Computed values

| formula | symmetry | case | functional | remark | result |
|---|---|---|---|---|---|
| ordered Hf<sub>0.25</sub>Zr<sub>0.75</sub>O<sub>2</sub> | R-3m | - | MACE-MPA-0+D3(BJ) (machine-learned potential) | - | elastic constant C<sub>44</sub> 162.5 GPa; ν<sub>VRH</sub> 0.335; aggregate compressional wave velocity V<sub>P</sub> 7.125 km/s; transverse elastic wave velocity in the polycrystal 3.549 km/s; θ<sub>D</sub>^el 531.1 K |
| monoclinic GaAlO3 | C2/m | +6.75% shear strain between [001] and [010] | PBEsol | doubtful | hole effective mass (harmonic mean over directions) 3.897 m_0 |
| TiMoRuAu | F-43m | at 2 GPa | PBE | - | a-axis length 6.331 Å; ρ 11.57 g/cm^3; mean nearest-neighbour distance 2.741 Å |
| Bi<sub>2</sub>SbTe<sub>2</sub>S | P-3m1 | - | MACE-MPA-0 (machine-learned potential) | - | volume per atom 30.1 Å³/atom |
| ordered Ga<sub>1.5</sub>Al<sub>0.5</sub>NP | P3m1 | -2% biaxial strain parallel to (11-20) | PET-OMat-S (machine-learned potential) | - | volume per atom 15.6 Å³/atom |
| HMnO2 | P21/c | +3% uniaxial strain along [100] | LDA | - | theoretical energy gap 0.00 eV |
| VNbO4 | I41md | no spin | RPBE | - | density of states within about 0.4 eV of the Fermi energy 0.666 states/eV per atom |
| ordered AlSe<sub>0.5</sub>S<sub>0.5</sub> | - | free-standing 2D crystal, both in-plane lattice constants changed by +3% | PBEsol | - | CBM effective mass 0.43 m_0 |